Calculated properties

compound	symmetry	theory	result
triclinic C₁₅H₉BrCrO₃	P1̄	r2SCAN+rVV10	calculated least direct gap 2.92 eV
tetragonal Sr-Mg-Pd compound SrMgPd	P4/nmm	DFT-r2SCAN	width of hyperbolic range 0.00 eV; mean interband ε2 from 800 to 2500 nm 37